rev-vdW-DF2//r²SCAN+rVV10 run on HF/α-Al2O3(0001) adsorption system (7.3 molecules nm⁻², initially clean surface), removal of one surface atom as AlF3(g), 1.37 nm^2 surface supercell (remark: not checked against measurements; a rebuilt layer, which a real surface needn't reach; an upper bound) finished: ΔE_rem (minimum over sites found, any ligands supplied by the surface) = 3.67 eV
RPBE//r²SCAN+rVV10 run on rearranged form of bare monoclinic ZrO2(001), after adsorbing 5.6 HCl per nm², removal of one surface atom as H2O(g), 1.07 nm² cell (remark: not checked against measurements; a rebuilt layer, which a real surface needn't reach; an upper bound) finished: ΔE_rem (minimum over sites found, any ligands supplied by the surface) = 0.75 eV